{"compound": "Σ9 (111)/(-1-15)[1-10] asymmetric tilt grain boundary in fluorite CoSi2", "method": "PBEsol", "remark": "not checked against measurements; may include another fault beside the boundary; a lower structure may exist", "GB energy [J m⁻²]": 0.941}
{"compound": "Ru(0001) (clean surface)", "system": "reaction Ru(EtCp)2 → C14H17Ru* + H* (by C-H scission; Ru(EtCp)2 = bis(ethylcyclopentadienyl)ruthenium) at a full inhibitor layer of 1-hexyne (bound by BuCCH → C6H9* + ½ H2; 6.3 per nm²), less one molecule per cell,, 1.57 nm² periodic slab model", "method": "rev-vdW-DF2//r²SCAN+rVV10", "remark": "not checked against measurements", "transition-state level, with the zero of energy at the separated reactants [eV]": 2.40, "activation barrier relative to the adsorbed state [eV]": 2.95, "change in transition-state energy due to the inhibitor (inhibited − uninhibited, most favorable site on each) [eV]": 4.23, "ΔE, separated reactants → adsorbed products [eV]": 2.21}
{"compound": "gaseous Ir(NH2)2", "system": "name: diamidoiridium", "method": "CCSD(T)//ωB97X-D3(BJ)", "remark": "not checked against measurements", "ionisation energy (vertical) [eV]": 8.07, "VEA [eV]": 1.19}
{"compound": "gaseous Zn(NH2)2", "system": "name: diamidozinc", "method": "PBE0-D3(BJ)//ωB97X-D3(BJ)", "remark": "not checked against measurements", "ionisation energy (vertical) [eV]": 8.85, "adiabatic IP [eV]": 8.38}
{"compound": "step in which adsorbed TiF₄ and adsorbed AlCl₂ react to give adsorbed AlCl₂F and adsorbed TiF₃ on Al-terminated Al₃Ti(110)", "method": "RPBE//rev-vdW-DF2", "activation barrier with respect to the separately adsorbed reactants [eV]": 0.62}
{"compound": "unsupported 6-cation-layer ZrO₂ (100) slab cleaved from the monoclinic P21/c phase", "system": "after adsorption of 2 H₂O per 28 Å² on each of the two surfaces", "method": "r²SCAN+rVV10", "remark": "not checked against measurements; sensitive to the arrangement of H; the k-mesh can miss a band edge", "average bulk-based EA of the two surfaces [eV]": 2.64}
{"compound": "copper on the boron site in freestanding monolayer h-BN", "method": "rev-vdW-DF2", "thermodynamically stable charge state with the Fermi level at mid-gap [e]": 0.00}
{"compound": "fluorinated α-Al2O3(0001), with 5.1 terminal F and 5.1 bridging F per nm²", "method": "r²SCAN on r²SCAN+rVV10 geometries", "out-of-plane ε∞ in the middle of a thin slab": 3.0}
{"compound": "Cu(111) with adsorbed C₂H₅ and no other surface species or termination layer", "system": "adsorbed without dissociation, 1.14/nm²", "method": "r²SCAN+rVV10", "net QTAIM charge of the adsorbate [e]": -0.33, "work function shift upon adsorption [eV]": -0.54, "absolute value of the Hirshfeld magnetic moment on the adsorbate [μB]": 0.00}
{"compound": "trivalent silicon defect bonded to three oxygen atoms near the interface of SiO₂ on the polar faces of 4H-SiC", "system": "4.6 Å into the amorphous SiO2 from interface 1, the Si face, (0001), of 4H-SiC against SiO2, total charge 0, reaction: Si-F + H2O → Si-OH + HF", "method": "r²SCAN+rVV10 + transition-state theory with a kT/h prefactor", "remark": "one path at one site in one model; a higher saddle may be missing; not checked against measurements", "log10 kf (kf in s⁻¹, ZPE-corrected) at 125 °C": -6.3, "log10 kf (kf in s⁻¹, ZPE-corrected) at 400 °C": 1.8, "log10 of the reverse-reaction rate per second with zero-point vibrational energy correction, 125 °C": -1.3, "log10 of the reverse-reaction rate per second with zero-point vibrational energy correction, 400 °C": 4.7}
{"compound": "hexagonal LaRh₃Ga₂", "space_group": "P6/mmm, hexagonal", "system": "r²SCAN geometry", "method": "LAK", "G/A (ballistic) across (0001) [×10¹⁵ S/m²]": 1.03, "G/A (ballistic) across (101̄0) [×10¹⁵ S/m²]": 0.383, "G/A (ballistic) across (112̄0) [×10¹⁵ S/m²]": 0.379, "G/A (ballistic) across (101̄1) [×10¹⁵ S/m²]": 0.895}
{"compound": "dissociative electron attachment to gas-phase CuCl(OH₂) yielding Cl⁻ and Cu(OH₂)", "method": "ωB97M-V//ωB97X-D3(BJ)", "remark": "not checked against measurements", "Eth (thermochemical, 0 K) [eV]": 1.16}
{"compound": "Mo(CH2CHCH2)Cp(CO)2 adsorbed on Mo(110)", "method": "detailed balance with unit sticking on RPBE//rev-vdW-DF2", "remark": "the same calculation in rev-vdW-DF2 missed its lab check on binding energies", "log10 of the desorption rate constant in s⁻¹ at 200 °C": -5.5, "log10 of the desorption rate constant in s⁻¹ at 300 °C": -1.0, "log10 of the desorption rate constant in s⁻¹ at 400 °C": 2.2}
{"compound": "amorphous InGaZnO4 (cooled at 3 K/ps)", "system": "O atom (bonded to 2 Ga and 1 Zn; 1.51 Å from the defect) at interstitial H (charge -1; as a hydroxyl; nearest metals Ga at 2.4 Å, Zn at 2.6 Å, Ga at 2.6 Å, In at 2.7 Å and In at 2.9 Å)", "method": "r2SCAN", "remark": "not checked against measurements; a learned potential made the glass; metals trap two of the electrons, and in HSE06 such forms are almost never as stable as charge +1; includes a lasting rearrangement of the glass; without the cell's charged background, about 0.2 eV higher per unit of positive charge; with the core hole its sign may differ", "initial-state O 1s core-level shift (CLS) from the mean O binding energy in the defect-free film [eV]": -0.10, "O 1s binding energy shift without final-state effects, relative to the same atom in the absence of the defect [eV]": -0.13}
{"compound": "the reaction HfBr* → Hf* + Br* on Si-terminated HfSi(210) (axes b < c < a)", "method": "RPBE//rev-vdW-DF2", "activation energy from the adsorbed reactant [eV]": 1.07}
{"compound": "first transition state in the aqueous cleavage of the Si-O bond of SiH(OH)2-OSiH3 (a cluster model of hydrogen silsesquioxane) by H3PO4", "system": "3 further explicit waters, etchant at 1 mol/L, associative path; at this point: Si-O forms", "method": "ωB97M-V/SMD//B3LYP-D4", "WBI of the Si–O bond to the leaving group": 0.73, "charge of the central Si in Knizia's intrinsic atomic orbital scheme [e]": 1.65, "IAO-derived partial atomic charge on the O being displaced [e]": -1.02, "Wiberg bond order of the Si–O bond being formed": 0.23}
{"compound": "Cl-terminated Si(100)-(2×1) (one Cl per dimer atom)", "system": "N atom (bonded to 2 H and C, and to Si of the surface; donating an H bond to Cl) of intact adsorbed BuNH2, θ = 0.85 nm⁻²", "method": "PBEsol ΔSCF on r²SCAN+rVV10 geometries", "binding energy Eb of the nitrogen 1s level with respect to the vacuum level of the surface without adsorbates (calibrated to one measured line) [eV]": 406.10}
{"compound": "amorphous Ga-Zn oxide (Ga:Zn = 1:5)", "system": "Zn atom (neighbours O at 1.89, 1.94 and 2.03 Å; nearest metal Zn at 2.83 Å; 1.94 Å from the defect) at an O vacancy (charge +1; the missing O was bonded to 1 Ga and 2 Zn; nearest metals Ga at 1.8 Å, Zn at 1.9 Å, Zn at 2.0 Å, Zn at 3.2 Å and Ga at 3.2 Å)", "method": "LAK on r²SCAN geometries", "remark": "a learned potential made the glass; this form is never the stable one in HSE06", "s-projected atomic spin population (PAW sphere) [electrons]": 0.026, "p component of the local spin magnetization in the PAW sphere [electrons]": 0.033, "d spin density integrated over the atom's PAW sphere [electrons]": 0.009}
{"compound": "tetragonal rutile stannic oxide", "system": "Si substituting for Sn, charge +1, spin 1/2, about C2v symmetry, nucleus: Sn with 6 O at 2.06 to 2.11 Å, 4.85 Å from the atom with the most spin", "method": "DD-PBE0 on HSE06 geometries", "local spin population from Voronoi analysis [electrons]": 0.000}
{"compound": "the 180° domain wall on (10-10) in wurtzite InN", "system": "the zigzag inversion boundary IDB*, at +2% biaxial strain across the polar axis", "method": "r2SCAN", "remark": "not checked against measurements; one structure has almost no gap", "domain wall formation energy (DWE) [mJ/m²]": 185.4, "domain-wall motion barrier per unit wall area [mJ/m²]": 281.7}
{"compound": "amorphous oxide with a metal composition of In:Ga:Zn = 5:1:6", "system": "O atom (bonded to 2 In and 2 Zn at 1.97 to 2.25 Å), undefected host, quenched structure no. 1", "method": "LAK on r²SCAN geometries", "remark": "such values missed their lab check; a learned potential made the glass", "¹⁷O quadrupole coupling C_Q (eQV_zz/h) [MHz]": -2.10}
{"compound": "an N dangling bond (backed by two Si) with added H near the interface of Si2N2O on Si(001)", "system": "0.4 Å into the amorphous Si2N2O from interface 1", "method": "r2SCAN", "remark": "one site in one model; shallow levels aren't counted; a lower structure may be missing", "Fermi-level-independent charge state within the band gap of Si [e]": 0.00}
{"compound": "amorphous oxide with a metal composition of In:Ga:Zn = 1:2:1", "system": "nearest metal to an H on metal at interstitial H (charge -1)", "method": "HSE06 on r²SCAN geometries", "remark": "such values missed their lab check; a learned potential made the glass; most sites include a lasting rearrangement of the glass; most sites probably have a lower form", "highest gallium-71 quadrupolar coupling magnitude C_Q across 5 sites where the atom is gallium [MHz]": 27.7, "site-to-site variation (1σ) in the magnitude of the ⁷¹Ga nuclear quadrupole coupling constant C_Q among 5 gallium sites [MHz]": 7.1}
{"compound": "polar orthorhombic (Pca21) HfO2 with Ta on 12.5% of the cation sites and N on 6.25% of the anion sites", "system": "stress-free, one quasi-random Hf28Ta4O60N4 cell, uniform polarization reversal through the tetragonal structure", "method": "PBEsol", "remark": "the same calculation in r2SCAN+rVV10 missed its lab check; the tetragonal structure is distorted; real films switch at far lower fields", "ideal coercive field from the steepest point of the switching energy profile, forward [MV/cm]": 16.1, "intrinsic coercive field for backward switching, from the steepest slope of the energy path [MV/cm]": 17.3}
{"compound": "gas-phase reaction SiMe3(NC4H8) → SiMe2(NC4H8) + Me", "system": "NC4H8: pyrrolidino", "method": "PBE0-D3(BJ)", "d(Si-C) to the leaving ligand in the reactant [Å]": 1.878, "total Wiberg-Mayer bond order to the dissociating ligand": 0.84, "relaxed stretching force constant of the bond being broken [N/m]": 275, "sum of Bader atomic charges over the leaving ligand in the reactant [e]": -0.72, "electronic dissociation energy with fragments kept at their geometries in the reactant [kJ mol⁻¹]": 416}
{"compound": "wurtzite AlN with In on 33.3% of the cation sites", "system": "stress-free, one quasi-random Al32In16N48 cell, lowest unconstrained path found for polarization reversal in 48 formula units", "method": "HSE06 on r²SCAN+rVV10 geometries", "calculated energy gap (at the transition state) [eV]": 2.78}
{"compound": "cubic gallium(III) arsenide (GaAs)", "space_group": "F4̄3m, cubic", "system": "uniaxial tension along [100] superimposed on a constant hydrostatic tensile stress of 2 GPa, other stress components relaxed, stress and strain relative to the hydrostatic state", "method": "r2SCAN", "remark": "on a k-mesh that may miss the band edges", "calculated band gap at 0% tensile strain [eV]": 0.67, "calculated band gap at 1% tensile strain [eV]": 0.61, "calculated band gap at 2.5% tensile strain [eV]": 0.51, "calculated band gap at 5% tensile strain [eV]": 0.33, "calculated band gap at 7.5% tensile strain [eV]": 0.12, "calculated band gap at 10% tensile strain [eV]": 0.00}
{"compound": "amorphous In-Ga oxide (In:Ga = 1:2)", "system": "O atom (bonded to 2 In and 1 Ga; 2.82 Å from the defect) at interstitial H (charge +1; as a hydroxyl; nearest metals Ga at 2.5 Å, In at 2.6 Å, In at 2.6 Å, In at 2.9 Å and In at 2.9 Å)", "method": "r2SCAN", "remark": "not checked against measurements; a learned potential made the glass; includes a lasting rearrangement of the glass; without the cell's charged background, about 0.2 eV higher per unit of positive charge; with the core hole its sign may differ", "initial-state O 1s core-level shift (CLS) from the mean O binding energy in the defect-free film [eV]": 0.00, "O 1s binding energy shift without final-state effects, relative to the same atom in the absence of the defect [eV]": -0.09}
{"compound": "bare Ru(0001) surface versus a methylated amorphous SiO₂ surface used to model SiOCH, with 2.8 Si-CH₃ and 1.4 OH per nm²", "system": "initial uptake of tricarbonyl(trimethylenemethane)ruthenium after the inhibitor 2,2,6,6-tetramethyl-3,5-heptanedione (enol) (100 Pa; a full layer wherever it stays), precursor pressure of 10 Pa", "method": "transition-state theory on rev-vdW-DF2//r²SCAN+rVV10 (no better than guessing on published processes)", "remark": "this method missed its lab check on sticking probabilities; first steps on ideal surfaces, not a film's selectivity; one patch of a glass that a learned potential made; the slab may have a lower form; this approach missed its lab check on selectivity; uptake on Ru(0001) is rough; uptake on SiOCH may be too low", "log10 of the ratio of the uptake rate on Ru(0001) to that on SiOCH at 150 °C": -13.0}
{"compound": "isolated neutral Pd–Lu diatomic system", "system": "energy: CM frame, scattering: classical, potential: repulsive part, state: lowest found", "method": "scalar-relativistic ωB97M-V", "remark": "not checked against measurements", "cross section for momentum transfer at an energy of 100 eV [Å²]": 4.81, "cross section for momentum transfer at an energy of 300 eV [Å²]": 3.21, "cross section for momentum transfer at an energy of 1000 eV [Å²]": 1.91, "cross section for momentum transfer at an energy of 3000 eV [Å²]": 1.08}
{"compound": "Ni2Si", "space_group": "Pnma", "system": "randomly placed Si atoms on Ni sites, 12.0 per 100 lattice sites, or 18% of the Ni sites", "method": "r²SCAN on PBEsol geometries", "remark": "many defects may have changed form on relaxing; a cell changed shape, which a film might not allow", "N(EF) [states/(eV atom)]": 0.39}
{"compound": "indium gallium oxide (amorphous, 3 In per 1 Ga)", "system": "O atom (bonded to 2 In and 1 Ga at 1.81 to 2.09 Å), undefected host, quenched structure no. 1", "method": "HSE06 on r²SCAN geometries", "remark": "such values missed their lab check; a learned potential made the glass", "¹⁷O quadrupole coupling C_Q (eQV_zz/h) [MHz]": 5.90}